Relaxed structures from a DFT study of these cases:
- Sn on In's site with added F near the interface of amorphous HfO2 on amorphous In2O3
- Sn on In's site near the interface of amorphous HfO2 on amorphous In2O3

They can include metastable forms and reference structures, such as a clean host or a free molecule. Learned potentials proposed many of the starting structures, and made any amorphous part.

A periodic cell (FHf40In51O158Sn), relaxed in HSE06:
251
Lattice="11 0 0 0 11 0 0 0 26.2338" pbc="T T T"
Hf 7.718 8.114 0.207
O 5.843 9.485 0.212
Hf 5.497 5.52 0.335
O 9.529 7.153 0.306
In 1.79 5.543 0.43
O 10.953 4.469 0.463
In 9.783 0.157 0.627
O 1.101 0.787 0.593
O 3.792 6.451 0.61
O 7.715 0.815 0.676
O 2.616 3.603 1.07
O 2.748 9.572 1.143
In 5.78 0.359 1.357
In 4.389 8.326 1.363
In 0.672 2.762 1.468
O 3.822 1.239 1.595
O 6.379 7.229 1.598
O 8.649 9.366 1.612
In 10.754 8.29 1.821
O 9.845 1.778 1.956
In 7.992 2.957 2.039
O 5.539 4.636 2.114
O 1.023 6.556 2.283
In 2.167 0.08 2.491
O 6.188 2.025 2.637
In 4.218 3.058 2.648
O 8.236 4.999 2.589
O 0.428 9.891 2.998
In 10.091 5.593 3.237
O 5.704 10.193 3.173
O 0.137 3.896 3.283
O 1.384 1.796 3.396
In 6.554 5.981 3.4
O 4.154 7.614 3.353
In 7.609 9.26 3.357
O 9.783 7.617 3.64
In 2.438 6.481 3.807
O 3.398 4.535 4.014
In 10.297 1.771 4.067
O 8.409 2.525 4.11
In 6.247 0.935 4.495
O 7.078 7.666 4.465
O 4.223 2.073 4.582
O 2.719 10.557 4.594
In 1.649 3.517 4.692
O 7.997 10.695 4.804
In 4.226 9.05 4.869
In 0.792 9.596 5.025
O 2.189 8.022 5.273
O 6.395 5.116 5.407
O 9.355 5.446 5.426
O 1.356 5.524 5.445
O 10.766 0.433 5.628
In 8.901 7.457 5.6
In 8.127 3.721 5.763
In 4.781 3.758 5.753
O 6.487 2.371 5.937
O 10.598 2.999 5.934
O 5.129 10.636 6.065
In 3.394 0.875 6.22
O 10.273 8.907 6.404
O 2.058 2.531 6.507
In 8.959 10.578 6.623
O 4.523 8.007 6.713
In 10.867 4.933 6.829
In 2.623 6.782 6.98
O 4.139 5.262 7.098
O 7.591 7.911 7.116
In 5.92 6.472 7.222
Sn 0.435 1.613 7.332
O 4.405 2.434 7.512
O 1.82 0.016 7.587
O 8.189 3.102 7.755
In 5.625 9.6 7.933
In 6.444 1.887 7.96
O 7.411 10.949 8.049
O 1.597 5.109 8.103
O 10.168 0.314 8.269
O 9.801 6.02 8.336
F 10.68 3.247 8.377
O 1.438 7.747 8.378
In 3.024 3.653 8.53
In 0.389 9.482 8.553
O 7.07 5.452 8.743
O 4.582 0.002 9.074
In 8.164 7.361 9.055
O 5.941 7.922 9.083
O 1.611 2.183 9.362
In 8.874 4.095 9.416
In 0.587 6.188 9.558
O 9.571 8.972 9.569
In 2.668 0.423 9.728
O 6.33 2.442 9.915
In 8.608 10.97 10.014
O 3.996 4.529 10.073
In 5.998 4.5 10.287
O 1.362 9.993 10.408
O 10.526 4.688 10.561
O 9.367 1.925 10.653
O 6.69 10.103 10.804
In 5.496 0.84 10.963
In 0.366 2.837 11.097
O 7.963 7.421 11.143
In 5.654 8.104 11.147
O 3.566 7.502 11.229
O 7.854 4.362 11.341
O 0.543 7.169 11.368
O 3.545 1.177 11.49
O 5.748 6.021 11.742
In 9.758 8.316 11.737
O 1.849 4.428 11.856
In 2.006 8.647 11.878
In 3.667 5.5 11.977
O 9.082 10.303 12.004
In 8.295 2.629 12.434
O 6.796 1.186 12.519
In 7.668 6.001 12.713
O 0.908 1.561 12.765
In 0.186 5.463 12.784
O 10.225 3.648 13
In 2.959 2.434 13.098
O 4.534 3.757 13.095
O 5.839 8.733 13.17
O 0.225 9.062 13.239
In 7.24 10.28 13.205
O 9.535 6.836 13.322
In 10.47 10.994 13.36
O 3.131 9.13 13.544
O 9.236 1.536 14.042
O 3.964 6.135 14.149
O 7.215 3.461 14.205
O 1.648 3.819 14.389
O 3.626 1.099 14.633
Hf 0.102 2.635 14.637
O 6.749 6.016 14.559
O 0.79 6.393 14.622
O 8.776 9.316 14.634
Hf 4.523 8.132 14.712
Hf 5.441 4.327 14.794
In 2.263 10.485 14.819
Hf 10.466 7.994 15.059
O 6.89 0.338 15.162
O 0.497 0.53 15.173
Hf 2.43 5.51 15.494
Hf 7.942 2.188 15.632
O 9.671 3.594 15.715
O 1.204 8.82 15.678
O 6.202 8.413 15.814
O 3.649 3.909 15.962
O 3.871 9.771 16.056
Hf 4.931 0.644 16.175
O 9.241 6.504 16.249
O 5.91 2.599 16.282
O 3.344 7.203 16.32
Hf 7.17 6.824 16.432
Hf 8.084 10.048 16.46
O 9.137 0.795 16.612
O 0.881 2.435 16.668
O 5.742 5.363 16.698
O 10.033 9.304 16.877
Hf 9.392 4.721 17.314
Hf 0.09 0.753 17.408
O 1.749 5.069 17.364
Hf 2.257 8.527 17.36
O 8.032 3.22 17.512
O 6.252 10.697 17.473
O 3.669 1.167 17.632
Hf 2.587 3.13 17.627
O 7.824 8.351 17.765
O 1.532 10.41 17.864
Hf 6.239 3.983 17.998
O 0.674 7.483 18.152
O 7.655 5.61 18.259
O 4.407 3.43 18.575
O 10.621 4.444 18.81
Hf 9.899 8.593 18.79
O 8.495 10.344 18.825
O 1.515 1.648 18.986
O 10.092 1.53 19.054
Hf 6.579 9.653 19.103
O 3.175 9.013 19.188
Hf 2.933 0.139 19.356
Hf 1.225 5.81 19.362
O 5.849 7.819 19.412
O 2.138 3.88 19.634
O 3.166 6.232 19.62
O 9.07 7.16 19.919
O 4.973 10.693 19.909
Hf 0.255 2.899 20.128
O 6.143 4.442 20.097
Hf 7.155 6.372 20.226
O 10.517 9.846 20.242
Hf 8.96 0.556 20.433
Hf 4.094 3.653 20.53
Hf 4.033 7.66 20.517
O 7.226 1.761 20.623
O 0.532 7.365 20.683
O 3.689 1.679 20.789
O 7.196 10.201 21.054
O 0.295 4.87 21.21
O 1.95 10.705 21.217
O 8.432 5.097 21.312
O 9.62 2.423 21.352
Hf 5.634 0.74 21.519
O 5.479 6.618 21.536
Hf 0.855 9.057 21.732
Hf 7.448 3.455 21.845
Hf 9.918 6.487 21.844
O 1.119 2.436 21.998
O 3.21 4.675 22.028
O 7.814 7.535 22.025
O 2.804 8.029 22.074
O 5.38 2.819 22.162
O 9.343 0.058 22.375
O 10.028 8.468 22.65
O 4.275 10.902 22.726
Hf 2.492 1.024 22.805
Hf 8.046 9.506 22.874
Hf 1.327 4.395 23.013
O 6.461 4.732 23.239
O 0.677 6.418 23.238
Hf 10.255 1.721 23.282
Hf 6.468 6.763 23.389
O 6.8 0.258 23.518
O 8.244 2.726 23.503
Hf 4.452 4.33 23.646
O 6.156 8.788 23.631
O 0.844 0.532 23.804
O 3.003 2.772 23.848
O 1.163 8.968 23.846
O 9.261 6.208 23.935
O 10.793 3.583 24.024
O 4.559 6.37 24.04
Hf 2.622 7.278 24.026
O 2.48 5.178 24.544
Hf 5.041 10.283 24.526
Hf 10.48 7.817 24.687
O 8.581 8.939 24.788
O 3.155 0.383 24.873
O 3.527 8.878 24.929
O 9.393 1.059 25.013
Hf 7.455 1.704 25.082
In 9.42 4.637 25.306
O 6.883 6.52 25.434
O 5.48 1.13 25.548
O 4.908 3.877 25.582
Hf 1.792 10.061 25.563
O 1.272 7.324 25.678
In 3.508 2.19 25.898
O 7.888 3.5 26.16
O 10.879 9.467 26.219

A periodic cell (Hf40In52O158), relaxed in r2SCAN:
250
Lattice="11 0 0 0 11 0 0 0 26.2338" pbc="T T T"
Hf 7.722 8.131 0.183
O 5.833 9.482 0.201
Hf 5.527 5.502 0.298
O 9.535 7.147 0.254
O 10.953 4.485 0.397
In 9.761 0.14 0.497
O 7.704 0.685 0.524
In 1.785 5.562 0.455
O 1.145 0.792 0.55
O 3.81 6.422 0.588
O 2.63 3.594 1.061
O 2.682 9.518 1.184
In 5.842 0.326 1.383
In 0.639 2.78 1.448
In 4.383 8.308 1.351
O 3.883 1.217 1.607
O 6.391 7.244 1.571
O 8.667 9.347 1.59
O 9.788 1.767 1.825
In 10.736 8.379 1.847
In 8.053 3.079 2.101
O 5.599 4.598 2.068
O 1.015 6.701 2.274
In 2.17 0.118 2.454
In 4.276 3.053 2.632
O 8.23 5.112 2.592
O 6.327 1.996 2.67
O 0.295 4.099 3.119
O 0.234 10.116 3.075
O 5.772 10.134 3.231
In 10.089 5.677 3.263
O 1.255 1.771 3.356
In 6.475 6.044 3.38
O 4.232 7.522 3.352
In 7.726 9.158 3.415
O 9.705 7.732 3.683
In 10.145 1.111 3.822
In 2.432 6.467 3.816
O 3.418 4.507 4.012
O 8.753 2.637 4.126
In 6.296 0.909 4.537
O 2.755 10.543 4.495
O 4.332 2.039 4.567
In 1.593 3.52 4.576
O 7.041 7.639 4.6
O 8.236 10.808 4.639
In 4.327 9.081 4.795
In 0.845 9.622 5.088
O 6.393 5.042 5.329
O 2.221 8.034 5.259
O 9.423 5.41 5.404
O 1.296 5.516 5.462
O 10.79 0.485 5.696
In 4.753 3.757 5.734
In 9.003 7.429 5.738
In 8.178 3.724 5.769
In 3.25 0.882 6.119
O 6.699 2.29 6.101
O 5.17 10.731 6.113
O 1.868 2.592 6.386
O 10.357 8.909 6.472
In 9.011 10.588 6.629
O 4.538 8.064 6.67
In 5.93 6.514 6.924
In 10.836 4.96 6.955
In 2.6 6.794 6.985
O 4.149 5.284 7.086
O 7.575 7.95 7.15
O 9.86 3.076 7.289
O 4.259 2.413 7.41
In 0.416 1.571 7.522
O 1.938 10.915 7.614
In 6.052 1.455 7.887
O 7.698 4.297 7.923
In 5.696 9.428 7.926
O 7.43 10.804 8.045
O 1.599 5.104 8.119
O 9.947 6.41 8.2
O 10.131 0.145 8.398
In 2.996 3.67 8.502
O 6.937 5.394 8.54
O 1.625 7.737 8.553
In 0.404 9.377 8.586
O 4.721 0.035 9.007
In 8.225 7.308 9.073
O 5.976 7.737 9.12
O 1.574 2.202 9.349
In 8.909 3.33 9.355
In 2.697 0.386 9.644
In 0.613 6.146 9.636
O 6.641 2.323 9.693
O 9.609 8.862 9.695
O 10.558 4.356 9.98
In 8.633 10.796 10.001
O 4.064 4.239 10.144
In 6.063 4.345 10.281
O 1.377 10.013 10.469
O 9.434 1.757 10.677
O 6.704 10.004 10.841
In 5.598 0.799 10.919
In 0.496 2.91 11.125
O 7.937 4.261 11.229
O 7.956 7.306 11.182
In 5.71 7.997 11.182
O 3.611 7.434 11.251
O 3.627 1.143 11.396
O 0.501 7.134 11.436
O 1.742 4.689 11.615
O 5.79 5.87 11.735
In 9.73 8.26 11.82
In 2.033 8.602 11.859
In 3.696 5.429 11.955
O 9.07 10.269 12.068
In 8.345 2.591 12.433
O 6.802 1.186 12.524
In 7.724 5.848 12.731
O 1.013 1.585 12.76
O 10.281 3.676 12.876
In 0.272 5.507 12.948
In 3.08 2.276 13.091
O 4.535 3.704 13.096
O 5.869 8.669 13.203
In 7.245 10.245 13.238
In 10.562 0.007 13.277
O 0.243 9.039 13.292
O 9.546 6.778 13.403
O 3.155 9.066 13.557
O 9.319 1.557 14.018
O 7.267 3.512 14.153
O 4.023 6.083 14.165
O 1.657 3.902 14.256
O 3.69 1.014 14.619
Hf 0.163 2.645 14.62
O 6.766 6.033 14.571
O 0.824 6.426 14.748
Hf 4.56 8.095 14.724
O 8.764 9.256 14.698
Hf 5.452 4.335 14.794
In 2.284 10.43 14.828
O 0.535 0.532 15.136
Hf 10.482 8.029 15.127
O 6.937 0.352 15.154
Hf 2.477 5.503 15.527
Hf 7.98 2.21 15.603
O 9.725 3.644 15.651
O 1.24 8.822 15.723
O 3.647 3.857 15.929
O 6.199 8.424 15.864
O 3.899 9.754 16.086
Hf 4.968 0.624 16.194
O 5.946 2.613 16.238
O 9.284 6.542 16.274
O 3.386 7.179 16.341
Hf 7.195 6.84 16.436
Hf 8.121 10.077 16.486
O 9.171 0.838 16.586
O 0.928 2.436 16.611
O 5.745 5.367 16.701
O 10.1 9.401 16.907
Hf 9.435 4.743 17.287
Hf 0.125 0.738 17.387
O 1.787 5.056 17.375
Hf 2.312 8.516 17.387
O 8.076 3.235 17.466
O 6.286 10.715 17.478
O 3.707 1.174 17.628
Hf 2.612 3.115 17.641
O 7.884 8.363 17.763
O 1.579 10.411 17.863
Hf 6.277 3.989 17.992
O 0.698 7.482 18.142
O 7.688 5.615 18.244
O 4.438 3.445 18.554
O 10.649 4.445 18.785
Hf 9.946 8.607 18.798
O 8.51 10.371 18.809
O 1.536 1.659 18.948
O 10.12 1.532 19.024
Hf 6.6 9.655 19.112
O 3.199 9.016 19.213
Hf 2.959 0.139 19.363
Hf 1.248 5.816 19.37
O 5.869 7.817 19.381
O 2.164 3.878 19.636
O 3.193 6.238 19.601
O 9.11 7.162 19.9
O 4.992 10.7 19.896
Hf 0.273 2.906 20.11
O 6.171 4.455 20.08
Hf 7.183 6.385 20.208
O 10.537 9.866 20.239
Hf 8.966 0.582 20.409
Hf 4.12 3.66 20.521
Hf 4.064 7.653 20.527
O 7.227 1.772 20.576
O 0.57 7.389 20.674
O 3.7 1.69 20.771
O 7.21 10.209 21.041
O 0.32 4.893 21.184
O 1.963 10.721 21.196
O 9.611 2.467 21.308
O 8.456 5.115 21.295
Hf 5.649 0.749 21.523
O 5.514 6.619 21.528
Hf 0.883 9.074 21.732
Hf 7.473 3.463 21.809
Hf 9.936 6.505 21.83
O 1.125 2.446 21.973
O 3.232 4.698 22.003
O 7.833 7.572 21.981
O 5.398 2.824 22.148
O 2.835 8.027 22.079
O 9.347 0.092 22.348
O 10.049 8.496 22.635
O 4.275 10.888 22.706
Hf 2.496 1.03 22.804
Hf 8.069 9.528 22.862
Hf 1.343 4.412 23.006
Hf 10.261 1.761 23.246
O 6.485 4.734 23.217
O 0.663 6.422 23.243
Hf 6.538 6.759 23.379
O 6.794 0.285 23.478
O 8.247 2.753 23.472
Hf 4.473 4.343 23.627
O 6.191 8.789 23.64
O 0.835 0.547 23.779
O 3.006 2.782 23.823
O 1.197 8.982 23.832
O 9.207 6.248 23.879
O 10.778 3.631 23.976
O 4.609 6.379 24.037
Hf 2.664 7.28 24.033
O 2.506 5.19 24.526
Hf 5.064 10.296 24.519
Hf 10.496 7.819 24.676
O 8.613 8.988 24.78
O 3.159 0.371 24.851
O 9.394 1.131 24.958
O 3.561 8.869 24.956
Hf 7.425 1.753 25.066
In 9.386 4.686 25.286
O 6.93 6.502 25.421
O 5.466 1.143 25.533
O 4.932 3.864 25.549
Hf 1.816 10.042 25.562
O 1.301 7.341 25.658
In 3.499 2.184 25.894
O 7.865 3.519 26.174
O 10.897 9.463 26.198
